Calculated properties

Crystal	Space group	System	Method	Remark	Result
Cl4 Cu1 Y1	P2/m, No. 10	-	PBE+D3(BJ)	-	density 3.390 g/cc; mean NN distance 2.576 Å; lattice constant a 5.974 Å; unit cell dimension b 3.825 Å; unit-cell parameter c 6.339 Å; ∠(a, c) of the conventional cell 95.69 degrees
Ga2 P3 Tl1	I$\bar{4}$m2, No. 119	on the lattice of TlIn2P3	DFT-PBE	doubtful	VRH shear modulus G 29.93 GPa; E$_{VRH}$ 65.46 GPa; elastic tensor component C$_{11}$ 68.70 GPa; elastic tensor component C$_{12}$ 0.93 GPa; elastic tensor component C$_{13}$ 10.84 GPa; elastic tensor component C$_{33}$ 59.08 GPa